First-principles data

compound; case; functional; remark; result
P63mc MgTe(11-20) on C2/m As2Te3(001); -; r²SCAN+rVV10 with HSE06 band edges; -; "valence offset (film less substrate) -0.99 eV; conduction offset (film less substrate) 1.46 eV"
ScRe2 in contact with 6H-SiC (000-1); -; r²SCAN with HSE06 band edges; this method failed its lab check; "electron barrier 0.75 eV; hole barrier 2.16 eV"
CaCN2 (01-12)/rhombohedral GeTe (11-20); -; r²SCAN+rVV10 with HSE06 band edges; -; "valence offset (film less substrate) -1.57 eV; conduction offset (film less substrate) 2.57 eV"
Fm-3m Pt(111) on P21 Te2O5(001); -; r²SCAN+rVV10; this method failed a lab check: work of separation; work of separation 1.09 J/m²
P63/mmc MgMoN2(10-12) on I-4 Cu2ZnGeTe4(100); -; r²SCAN+rVV10 with HSE06 band edges; -; "valence offset (film less substrate) 0.01 eV; conduction offset (film less substrate) 0.90 eV"
CuAu3 (100) deposited on BaZnF4 (010); -; r²SCAN+rVV10 with HSE06 band edges; this method failed a lab check: a barrier's change between two metals on one substrate; "electron barrier 2.06 eV; hole barrier 5.10 eV"
monolayer arsenene on TaSe2; -; r²SCAN+rVV10 with HSE06 band edges; this method failed a lab check: a barrier's change between two contacts, against spectra; "electron barrier 1.677 eV; hole barrier 0.428 eV"
amorphous SiO2/largely crystalline HfO2 stack with an B–Sr oxide layer, 50% B and 50% Sr; -; r²SCAN; a learned potential made the glass; "threshold shift -0.779 V; added thickness 2.302 Å; energy per cation from its crystalline oxide -0.693 eV"
LaBO3 (101)/SrCO3 (101); -; r²SCAN+rVV10; -; "work of separation 1.60 J/m²; shortest distance across 2.50 Å; interface dipole 0.11 eV"
BeO (10-10)/PbSe (100); -; r²SCAN+rVV10; -; "work of separation 0.81 J/m²; shortest distance across 2.50 Å; interface dipole 0.24 eV"
HfGe2 (010)/zinc-blende BN (110); -; r²SCAN+rVV10; -; "shortest distance across 2.18 Å; interface dipole -0.96 eV"
Cr (110) on a TaSi2 (11−21) (C40 structure) substrate; -; r²SCAN+rVV10; this method failed its lab check; "work of separation 4.14 J/m²; work of adhesion (at most twice the metal's surface energy) 4.14 J/m²; contact angle 71 degrees"
V3Si in contact with GaAs (001); -; r²SCAN; -; interface energy 0.60 J/m²
substitutional In on the Ge site at the GaAs/Ge(001) interface; impurity sheet density 0.78×10¹⁴ cm⁻²; r²SCAN; -; segregation energy (from the interior of Ge) -0.64 eV
film of crystalline Pt3Nb on a-Al2O3; -; r²SCAN with HSE06 band edges; "a learned potential made the glass; doubtful"; hole barrier 3.607 eV
TaNi3 (010)/Li2AgSb (110); -; r²SCAN+rVV10; this method failed a lab check: work of separation; work of separation 2.53 J/m²